Computed values

Task: estimate the r2SCAN result for La4NiAg3 in Pmm2.
Answer: dNN(La–Ni) 2.89 Å, dNN(Ni–Ag) 2.93 Å, minimum Ag–Ag interatomic distance 2.95 Å and dNN(La–Ag) 3.09 Å

Task: estimate the r2SCAN result for Ba2EuWO6 in R-3, No. 148.
Answer: dNN(W–O) 1.94 Å, dNN(Eu–O) 2.37 Å and dNN(Ba–O) 2.75 Å

Task: estimate the r2SCAN result for UW4C4 in P4/m, No. 83.
Answer: dNN(W–C) 2.06 Å and dNN(U–C) 2.53 Å

Task: estimate the r2SCAN+rVV10 result for K2MnHf2Se6 in C2/m, No. 12.
Answer: dNN(Hf–Se) 2.67 Å, dNN(Mn–Se) 2.72 Å and dNN(K–Se) 3.24 Å

Task: estimate the r2SCAN+rVV10 result for C9H14N2O4Pt in P-1, No. 2.
Answer: dNN(N–H) 1.03 Å, dNN(H–C) 1.09 Å, dNN(C–O) 1.22 Å and dNN(N–Pt) 2.03 Å

Q: What does r2SCAN give for Sr3ZnAl4 in Pmmn, No. 59?
A: The dNN(Zn–Al) is 2.62 Å and the dNN(Sr–Zn) is 3.09 Å.

Q: What does r2SCAN+rVV10 give for CsRbAg2HfTe4 in P2, No. 3?
A: The dNN(Hf–Te) is 2.74 Å, the dNN(Ag–Te) is 2.81 Å, the dNN(Rb–Te) is 3.80 Å and the dNN(Cs–Te) is 3.88 Å.

Q: What does r2SCAN+rVV10 give for C13H15CuN3O6S in P-1, No. 2?
A: The dNN(Cu–O) is 1.94 Å.